DFT results

| Formula | Symmetry | Case | Theory | Remark | Result |
|---|---|---|---|---|---|
| ZrTiS4 | P21/m | - | PBEsol | - | mean distance from the S site to its first shell of neighbours 2.536 Å |
| Pb2Au | I4/mcm | - | PBEsol | - | density of states within about 0.2 eV of the Fermi level 0.345 states/eV per atom |
| Fe6Co2PtNi3 | Pm | - | EAM (force field) | - | volume 11.4 Å³/atom |
| Al2B4N3As3 | Amm2 | - | HSEsol | - | theoretical smallest direct gap 1.749 eV |
| K3SbTe4 | R3c | - | PET-OMAD-S+D3(BJ) (machine-learned potential) | doubtful | bulk modulus 25 GPa |
| Ag3VO4 | P-1 | +2% biaxial strain in the (001) plane | HSE06 | - | theoretical smallest direct gap 2.472 eV |
| Mg4OsN4 | P-43m | - | PBEsol | doubtful | density of states within about 0.2 eV of the Fermi level 0.584 states/eV per atom |
| Sr2ZrTiO6 | Pmm2 | - | SevenNet-0 (machine-learned potential) | - | volume 13.8 Å³/atom |
| copper(II) chloride | - | free-standing 2D crystal | r2SCAN | - | density of states within about 0.2 eV of the Fermi level 1.093 states/eV per atom; largest spin moment on one atom 0.000 μB |
| Ag2PbSnTe4 | I-4 | -0.8% biaxial strain in the (001) plane | PET-OMAD-S (machine-learned potential) | - | volume 35.6 Å³/atom |
| Cs2HgF4 | I4/mmm | +3% biaxial strain in the (001) plane | PBE+D3(BJ) | - | energy relative to the unstrained cell 7.244 meV/atom; mean in-plane stress, positive in tension 1.685 GPa |
| Na2Co2Si2O7 | Ama2 | - | r2SCAN | - | theoretical gap between filled and empty bands at the mesh's k-points, which can be wider than the band gap (0 if under 0.1 eV) 2.04 eV |
| GaAlP2 | P3m1 | -0.75% uniaxial strain along [11-20] | PBE | - | static dielectric constant 11.5 |
| MgGa2N2 | R-3m | - | MACE-MPA-0 (machine-learned potential) | - | lowest optical phonon at the zone centre (negative if imaginary) 71.72 cm⁻¹ |
| HfSnS3O | Cm | +2.4% uniaxial strain along [010] | PET-OMat-S (machine-learned potential) | - | energy relative to the unstrained cell 4.099 meV/atom; uniaxial stress, positive in tension 2.602 GPa |
| YInSi2O7 | C2 | - | PBEsol | - | hole mass (harmonic mean over directions) 2.357 m_e |